crystal	case	method	remark	E_seg(La) relative to mid-slab sites (negative if the segregated site is preferred) [eV per La]
a free-standing (-111) film of 6 cation layers cut from monoclinic (P21/c) ZrO2	bare, doped with 2 La for Zr and 1 O vacancy per 44 Å² cell, dopants in the second cation layer	r2SCAN on r2SCAN+rVV10 geometries	the same calculation in r2SCAN+rVV10 missed its lab check; includes a move of the O vacancy to the surface	-0.344
free-standing (001) slab of monoclinic (P21/c) Hf0.5Zr0.5O2 with 6 cation layers	Hf and Zr in alternate planes, 2×1 cell, bare, doped with 1 La for Hf and 1 interstitial H per 53 Å² cell, dopants in the outermost cation layer at the face with the lower vacuum level before doping	one-shot HSE06 on r2SCAN+rVV10 orbitals and geometries	the same calculation in r2SCAN+rVV10 missed its lab check	-2.643
isolated slab with 6 metal-atom layers built from bulk P42/nmc HfO2 in the (101) orientation	indexed on a 3.6 × 3.6 × 5.2 Å cell, with 2 H2O taken up on each face, doped with 1 La for Hf and 1 interstitial H per 45 Å² cell, dopants in the second cation layer at the face with the lower vacuum level before doping	r2SCAN+rVV10	this method missed its lab check; the doped film is only metastable	-0.191
a free-standing (110) film of 6 cation layers cut from rutile (P42/mnm) TiO2	2×1 cell, bare, doped with 1 La for Ti and 1 interstitial H per 38 Å² cell, dopants in the outermost cation layer	LDA on r2SCAN+rVV10 geometries	the same calculation in r2SCAN+rVV10 missed its lab check	-1.918